DFT results

SrInO4N [P1] was studied in DFT-r2SCAN, where its density equals 4.79 g/cm³, its energy above competing phases equals 159 meV/atom and its cohesive energy equals 4.49 eV/atom.

AgTiIO6 [P312] was studied in r2SCAN+rVV10, where its density equals 5.44 g/cm³, its energy above competing phases equals 53 meV/atom and its cohesive energy equals 4.24 eV/atom.

Within r2SCAN+U, copper manganese tantalum fluoride (Cu8MnTa10F60) [P-1] is found to have a density of 3.06 g/cm³ and an energy above competing phases of 63 meV/atom.

Fe5Pd intermetallic [Cmme] was studied in DFT-r2SCAN, where its density equals 8.55 g/cm³, its energy above competing phases equals 51 meV/atom, its cohesive energy equals 4.57 eV/atom and its states at Fermi level equals 0.64 per eV per atom.

Sc2Pd5Bi3 [C2/c] was studied in r2SCAN+rVV10, where its density equals 10.56 g/cm³, its energy above competing phases equals 147 meV/atom, its cohesive energy equals 4.38 eV/atom and its states at Fermi level equals 0.49 per eV per atom.

Within DFT-r2SCAN, Al2ZnB2ON4 [P2_1] is found to have a density of 3.54 g/cm³, an energy above competing phases of 180 meV/atom and a cohesive energy of 5.68 eV/atom.

Within DFT-r2SCAN, BaGe2O4 [Pnma] is found to have a density of 4.72 g/cm³, an energy above competing phases of 76 meV/atom and a cohesive energy of 5.13 eV/atom.

Zn2N [R-3m] was studied in DFT-r2SCAN, where its density equals 5.62 g/cm³, its cohesive energy equals 2.43 eV/atom and its states at Fermi level equals 0.276 per eV per atom.

Within DFT-r2SCAN, Ba2O(O2) [C2/m] is found to have a density of 5.78 g/cm³, an energy above competing phases of 2 meV/atom and a cohesive energy of 4.87 eV/atom.

Mn3Al2SiO12H2 [Pm] was studied in r2SCAN+rVV10, where its density equals 4.54 g/cm³ and its cohesive energy equals 5.44 eV/atom.

Within r2SCAN+rVV10, niobium nickel phosphide (NbNi3P3) [Cm] (spin-unpolarized) is found to have a density of 6.58 g/cm³, a cohesive energy of 5.14 eV/atom and a states at Fermi level of 0.292 per eV per atom.

Within r2SCAN+U, zirconium vanadium oxide (ZrV2O5) [Cc] is found to have a density of 4.99 g/cm³ and an energy above competing phases of 70 meV/atom.

Within DFT-r2SCAN, zirconium silver silicide (ZrAg3Si) [Cmcm] is found to have a density of 8.23 g/cm³, an energy above competing phases of 238 meV/atom, a cohesive energy of 3.95 eV/atom and a states at Fermi level of 0.48 per eV per atom.

Cu2PO4 [C2/c] was studied in r2SCAN+rVV10, where its density equals 4.71 g/cm³ and its cohesive energy equals 4.90 eV/atom.

Within DFT-r2SCAN, potassium cobalt telluride (KCo2Te2) [Cmcm] is found to have a density of 5.42 g/cm³, an energy above competing phases of 86 meV/atom and a cohesive energy of 3.33 eV/atom.

Within DFT-r2SCAN, Mo2Nb6CN [Fm-3m] is found to have a density of 8.27 g/cm³, an energy above competing phases of 373 meV/atom, a cohesive energy of 6.40 eV/atom and a states at Fermi level of 1.36 per eV per atom.

magnesium tin telluride (MgSn3Te4) [Pm-3m] was studied in r2SCAN+rVV10, where its density equals 6.09 g/cm³, its energy above competing phases equals 35 meV/atom, its cohesive energy equals 3.21 eV/atom and its states at Fermi level equals 0.01 per eV per atom.

V2Mn3Ge [P-3m1] was studied in DFT-r2SCAN, where its density equals 6.91 g/cm³, its energy above competing phases equals -34 meV/atom, its cohesive energy equals 4.10 eV/atom and its states at Fermi level equals 0.20 per eV per atom.

Within optB86b-vdW, thallium gold selenide (Tl2Au4Se3) [Pmmn] is found to have a density of 10.42 g/cm³ and an energy above competing phases of -8 meV/atom.

Within r2SCAN+U, barium magnesium vanadium fluoride (BaMgVF6) [P-31m] is found to have a density of 3.89 g/cm³ and an energy above competing phases of 25 meV/atom.

Within r2SCAN+rVV10, mercury zinc sulfide (Hg2ZnS3) [Pc] is found to have a density of 6.90 g/cm³, an energy above competing phases of 70 meV/atom and a cohesive energy of 2.48 eV/atom.

zinc titanium oxide (Zn2Ti2O5) [P-3m1] was studied in r2SCAN+U, where its density equals 4.14 g/cm³ and its energy above competing phases equals 122 meV/atom.

neodymium magnesium titanate [P2_1/c] was studied in DFT-r2SCAN, where its density equals 6.36 g/cm³ and its energy above competing phases equals -26 meV/atom.

VTiK5OF12 [Cm] was studied in DFT-r2SCAN, where its density equals 2.66 g/cm³, its energy above competing phases equals 28 meV/atom and its cohesive energy equals 4.58 eV/atom.

Within r2SCAN+rVV10, nickel gallium antimonide (Ni3Ga2Sb4) [P2_1/c] is found to have a density of 8.01 g/cm³, an energy above competing phases of 121 meV/atom, a cohesive energy of 3.71 eV/atom and a states at Fermi level of 0.32 per eV per atom.

Within DFT-r2SCAN, strontium zinc molybdenum nitride (SrZn2MoN4) [Ama2] is found to have a density of 5.41 g/cm³, an energy above competing phases of 27 meV/atom and a cohesive energy of 4.28 eV/atom.

yttrium copper hafnium oxide (Y2CuHfO6) [Pbcn] was studied in DFT-r2SCAN, where its density equals 6.99 g/cm³, its energy above competing phases equals 38 meV/atom and its cohesive energy equals 6.77 eV/atom.

Within DFT-r2SCAN, manganese copper silicide (Mn3Cu4Si) [R-3m] is found to have a density of 7.39 g/cm³, an energy above competing phases of 132 meV/atom, a cohesive energy of 3.77 eV/atom and a states at Fermi level of 0.55 per eV per atom.

nickel manganese titanium nitride (NiMnTi2N4) [Pmmn] was studied in DFT-r2SCAN, where its density equals 5.07 g/cm³, its energy above competing phases equals 77 meV/atom, its cohesive energy equals 5.62 eV/atom and its states at Fermi level equals 0.27 per eV per atom.

MoSe [Pmm2] was studied in r2SCAN+rVV10, where its density equals 7.42 g/cm³, its energy above competing phases equals 70 meV/atom, its cohesive energy equals 4.85 eV/atom and its states at Fermi level equals 0.18 per eV per atom.

Nd2NI3 [P-1] was studied in vdW-DF-cx, where its density equals 5.80 g/cm³ and its energy above competing phases equals -47 meV/atom.

hafnium titanium chromium germanide (HfTi5Cr6Ge6) [Amm2] was studied in DFT-r2SCAN, where its density equals 7.02 g/cm³, its energy above competing phases equals 23 meV/atom, its cohesive energy equals 4.55 eV/atom and its states at Fermi level equals 0.46 per eV per atom.